DFT results

Formula	Symmetry	Method	Result
C25H28O4	No. 1	r2SCAN+rVV10	mean Bader atomic volume of carbon 8.9 Å3; mean Bader atomic volume of hydrogen 6.8 Å3; mean Bader atomic volume of oxygen 16.2 Å3
LaZn10Al2	No. 69	r2SCAN	lanthanum 5d occupation number per atom 3.3; normalized first moment of the occupied La 5d projected density of states about EF -2.43 eV; lanthanum 4f occupation number per atom 0.2; normalized first moment of the occupied La 4f projected density of states about EF -1.71 eV; zinc 3d occupation number per atom 10; normalized first moment of the occupied Zn 3d projected density of states about EF -7.88 eV